Computed values

Task: estimate the PBE0-D3(BJ)//ωB97X-D3(BJ) result for the reactant complex of the gas-phase protolysis Pt(CH3)CpF2 + HF → PtCpF3 + CH4 (multiplicity = 1) (remark: not checked against measurements).
Answer: H_rel (298 K, separated reactants as zero) -65.3 kJ mol⁻¹

Task: estimate the PW6B95-D3(BJ)//ωB97X-D3(BJ) result for the product complex of the gas-phase ligand exchange W((CH3)3CN)2(N(CH3)2)2 + Si2H6 → WH((CH3)3CN)2(N(CH3)2) + CH3N(CH3)SiH2SiH3 (multiplicity = 1) (remark: not checked against measurements).
Answer: H_rel (298 K, separated reactants as zero) -8.9 kJ mol⁻¹

Q: What does ωB97M-V//ωB97X-D3(BJ) give for the reactant complex of the gas-phase reaction Ti(N(CH3)2)4 + cyclo[NHSiH2NHSiH2] → Ti(NHSiH2NHSiH2N(CH3)2)(N(CH3)2)3 (singlet; second reactant: a molecular model of a silazane ring of two Si; surface modeled: silicon nitride) (remark: not checked against measurements; a structure keeps a stray imaginary mode)?
A: The H_rel (298 K, separated reactants as zero) is -34.3 kJ mol⁻¹.

Task: estimate the r2SCAN-D4//ωB97X-D3(BJ) result for the reactant complex of the gas-phase abstraction Sc(MeCp)3 + OH → Sc(cyclo[C(CH2)CHCHCHCH])(MeCp)2 + H2O (multiplicity: doublet) (remark: not checked against measurements).
Answer: H_rel (298 K, separated reactants as zero) -252.2 kJ mol⁻¹

Q: What does PW6B95-D3(BJ)//ωB97X-D3(BJ) give for the product adduct in the gas-phase ligand-exchange reaction of NbF5 with GeH4 to give NbHF4 and GeH3F (multiplicity = 1) (remark: not checked against measurements)?
A: The H_rel (298 K, separated reactants as zero) is 61.1 kJ mol⁻¹.

Task: estimate the ωB97M-V//ωB97X-D3(BJ) result for the pre-reaction complex of the gas-phase ligand exchange TaF5 + In(CH3)3 → Ta(CH3)F4 + In(CH3)2F (multiplicity = 1) (remark: not checked against measurements).
Answer: H_rel (298 K, separated reactants as zero) -13.7 kJ mol⁻¹

Task: estimate the PW6B95-D3(BJ)//ωB97X-D3(BJ) result for the initial complex formed between RuH2(PF3)3 and SiH2Cl2 in the gas phase before the oxidative-addition step that yields RuH2(SiH2Cl)Cl(PF3)3 (multiplicity = 1) (remark: not checked against measurements).
Answer: H_rel (298 K, separated reactants as zero) -107.3 kJ mol⁻¹

Task: estimate the PBE0-D3(BJ)//ωB97X-D3(BJ) result for the exit-channel complex of the gas-phase MoI4 + Si2H6 → Mo(SiH3)I3 + SiH3I silylation (multiplicity = 3) (remark: not checked against measurements).
Answer: H_rel (298 K, separated reactants as zero) 0.4 kJ mol⁻¹